{"compound": "MoO(OH)Cl2* → MoOCl2* + OH* on Mo(321)", "method": "harmonic transition-state theory on optB88-vdW//rev-vdW-DF2", "remark": "the same calculation in rev-vdW-DF2 missed its lab check on barriers; further bonds break past the saddle", "log10(k_1/s⁻¹), forward step, T = 200 °C": 8.4, "log10(k_1/s⁻¹), forward step, T = 300 °C": 9.2, "log10(k_1/s⁻¹), forward step, T = 400 °C": 9.8, "lg(k_rev/s⁻¹) at 300 °C, site-normalised, unit coverages": 5.2}
{"compound": "loss of one H atom from adsorbed CH2CHCH to the Ir(111) surface, leaving CH2CHC* and H*", "method": "harmonic transition-state theory on rev-vdW-DF2", "remark": "this method missed its lab check on barriers", "log10(k_1/s⁻¹), forward step, T = 200 °C": 10.7, "log10(k_1/s⁻¹), forward step, T = 300 °C": 11.1, "log10(k_1/s⁻¹), forward step, T = 400 °C": 11.4, "lg(k_rev/s⁻¹) at 300 °C, site-normalised, unit coverages": 8.5}
{"compound": "surface reaction CH(ads) + O(ads) → OH(ads) + C(ads) on Rh(111)", "method": "harmonic transition-state theory on rev-vdW-DF2", "remark": "this method missed its lab check on barriers", "log10 of the forward rate constant in site⁻¹ s⁻¹ at 200 °C and unit coverages": -5.3, "log10 of the forward rate constant in site⁻¹ s⁻¹ at 300 °C and unit coverages": -2.0, "log10 of the forward rate constant in site⁻¹ s⁻¹ at 400 °C and unit coverages": 0.3, "lg(k_rev/s⁻¹) at 300 °C, site-normalised, unit coverages": 2.6}
{"compound": "elementary step BBB* + * → B2* + B* on Al3Ta(110) with Al termination", "method": "harmonic transition-state theory on optB88-vdW//rev-vdW-DF2", "remark": "the same calculation in rev-vdW-DF2 missed its lab check on barriers", "log10(k_1/s⁻¹), forward step, T = 200 °C": -4.1, "log10(k_1/s⁻¹), forward step, T = 300 °C": -1.1, "log10(k_1/s⁻¹), forward step, T = 400 °C": 1.0, "lg(k_rev/s⁻¹) at 300 °C, site-normalised, unit coverages": 7.5}
{"compound": "loss of one H atom from adsorbed CH3C(O)2CHC(CH2)O to the Ru(10-11) surface, leaving CH3C(O)2CHC(CH)O* and H*", "method": "harmonic transition-state theory on RPBE//rev-vdW-DF2", "log10(k_1/s⁻¹), forward step, T = 200 °C": 3.5, "log10(k_1/s⁻¹), forward step, T = 300 °C": 5.2, "log10(k_1/s⁻¹), forward step, T = 400 °C": 6.5, "lg(k_rev/s⁻¹) at 300 °C, site-normalised, unit coverages": 6.8}
{"compound": "elementary step Mo(CO)2* → Mo(CO)* + CO* over the Si termination of hexagonal MoSi2(10-11)", "method": "harmonic transition-state theory on RPBE//rev-vdW-DF2", "remark": "the surface itself rearranges; only an estimate, as no saddle converged", "log10(k_1/s⁻¹), forward step, T = 200 °C": 6.8, "log10(k_1/s⁻¹), forward step, T = 300 °C": 7.8, "log10(k_1/s⁻¹), forward step, T = 400 °C": 8.5}
{"compound": "reaction Mo((CH3)3CN)* → Mo* + (CH3)3CN* on Mo/N-terminated β-Mo2N(001)", "method": "harmonic transition-state theory on optB88-vdW//rev-vdW-DF2", "remark": "the same calculation in rev-vdW-DF2 missed its lab check on barriers; the program warned about an electronic state; the barrier may be too low, as DFT didn't follow the whole path", "log10(k_1/s⁻¹), forward step, T = 200 °C": 2.4, "log10(k_1/s⁻¹), forward step, T = 300 °C": 4.3, "log10(k_1/s⁻¹), forward step, T = 400 °C": 5.6}
{"compound": "reaction TiF4* + SiH3* → TiF3* + SiH3F* on Si-terminated C49-TiSi2(021) (axes a < c < b)", "method": "harmonic transition-state theory on r2SCAN+rVV10//rev-vdW-DF2", "remark": "the same calculation in rev-vdW-DF2 missed its lab check on barriers; only an estimate, as no saddle converged; further bonds break past the saddle", "log10 of the forward rate constant in site⁻¹ s⁻¹ at 200 °C and unit coverages": 6.6, "log10 of the forward rate constant in site⁻¹ s⁻¹ at 300 °C and unit coverages": 7.4, "log10 of the forward rate constant in site⁻¹ s⁻¹ at 400 °C and unit coverages": 7.9}